Calculated properties

BEEF-vdW on rescaled rev-vdW-DF2 geometries predicts that subsurface interstitial F under the Co/Si-terminated CoSi2(110) surface (the most weakly bound atom of an adsorbed layer of 4.9 F atoms/nm² (4 per cell), with the others left on the surface, most stable site 2.15 to 4.3 Å deep) (remark: the same calculation in rev-vdW-DF2 missed its lab check on pure metals; metastable, as a structure with another adatom moved lies lower) has an E − E(F on surface) of 3.34 eV.
rev-vdW-DF2 gives interstitial F in the subsurface of Al/Ir-terminated IrAl(110) (fluorine overlayer of 5.9 atoms/nm² (3 per cell), most loosely bound atom at its most stable interstitial site 2.15–4.3 Å deep, others left adsorbed) (remark: this method missed its lab check on pure metals; a whole plane shifted sideways, so it may depend on the slab's size; metastable, as a structure with a displaced host atom lies over 1 eV lower) an E − E(F on surface) of 5.09 eV.
RPBE on rescaled rev-vdW-DF2 geometries gives an interstitial F atom beneath the IrSi(011) surface with Si termination (axes b < a < c, F adlayer of 5.1 atoms/nm² (4 per cell), minimum-energy site ≤ 2.15 Å deep for the most weakly bound atom, with the rest left on the surface) (remark: the same calculation in rev-vdW-DF2 missed its lab check on pure metals; a host atom moved far off its site) an E − E(F on surface) of 3.94 eV.